Computed values

1. amorphous InGaZnO4 (cooled at 3 K/ps), Zn atom (bonded to 4 O; 2.54 Å from the defect) at interstitial H (charge +1; as a hydroxyl; nearest metals Ga at 2.3 Å, Zn at 2.4 Å, Zn at 2.5 Å, Ga at 2.6 Å and Zn at 3.2 Å): LAK on r²SCAN geometries (remark: such values missed their lab check; a learned potential made the glass) quadrupole coupling C_Q of ⁶⁷Zn 29.3 MHz